half-Heusler TmNiSb | r²SCAN | elastic stiffness C11 214 GPa | elastic stiffness C12 49.6 GPa | elastic stiffness C44 59.5 GPa
ZnBeS2 (space group I-42d) | r²SCAN | elastic stiffness C11 135 GPa | elastic stiffness C12 65.9 GPa | elastic stiffness C13 65.3 GPa | elastic stiffness C33 127 GPa | elastic stiffness C44 65.6 GPa | elastic stiffness C66 66.3 GPa
K3VO2(SO4)2 (space group P21) | r²SCAN | elastic stiffness C46 0.4 GPa
CHKN2 (space group P212121) | r2SCAN+rVV10 and r2SCAN | elastic stiffness C11 44.7 GPa | elastic stiffness C12 20.9 GPa | elastic stiffness C13 23.0 GPa | elastic stiffness C22 43.6 GPa | elastic stiffness C23 18.5 GPa | elastic stiffness C33 42.2 GPa
SrV4O10 (space group Cm) | r2SCAN+U and HSE06 | elastic stiffness C11 178 GPa | elastic stiffness C12 89.0 GPa | elastic stiffness C13 57.4 GPa | elastic stiffness C22 269 GPa | elastic stiffness C23 69.6 GPa | elastic stiffness C33 107 GPa
La2O2(O2) (space group Amm2) | r²SCAN | elastic stiffness C11 187 GPa | elastic stiffness C12 63.3 GPa | elastic stiffness C13 77.2 GPa | elastic stiffness C22 218 GPa | elastic stiffness C23 66.2 GPa | elastic stiffness C33 131 GPa
Mg2InVO6 (space group R3) | r²SCAN | elastic stiffness C11 278 GPa | elastic stiffness C12 119 GPa | elastic stiffness C13 85.8 GPa | elastic stiffness C33 262 GPa | elastic stiffness C44 58.6 GPa | elastic stiffness C14 16.4 GPa
C4H7KO6 (space group Cc) | r2SCAN+rVV10 and r2SCAN | elastic stiffness C11 33.0 GPa | elastic stiffness C12 18.2 GPa | elastic stiffness C13 25.3 GPa | elastic stiffness C22 37.5 GPa | elastic stiffness C23 16.5 GPa | elastic stiffness C33 105 GPa